- NiSi2 in Fm-3m, interstitial N next to a vacancy of Si, in a hole beside the vacant site: PBEsol (remark: not checked against measurements; the real crystal may never be dilute in its defects) formation energy relative to that of off-center N on Si's site -0.21 eV, defect formation energy relative to the lowest-energy N site at the Ni-rich limit where a native defect becomes spontaneous 0.27 eV, defect formation energy relative to the lowest-energy N site at the Si-rich limit where a native defect becomes spontaneous 2.13 eV, formation energy above that of the most favorable N site, for chemical potentials at the middle of their allowed range 1.06 eV